WC predicts that substitutional gallium on the gold site (Ga$_{\mathrm{Au}}$) (next to 6 Au, 6 La and 2 Sr) in Au$_6$La$_5$Sr (C2/m) (1 in 18) (remark: doubtful: it includes the strain energy of another functional's geometry) has an energy of substitution of 0.31 eV.
HSE06 gives a 2D slab of ordered Hf$_{0.75}$Zr$_{0.25}$S$_2$ a calculated largest energy gap near the Fermi level of 2.070 eV and a calculated electronic gap between occupied and empty levels of 2.070 eV.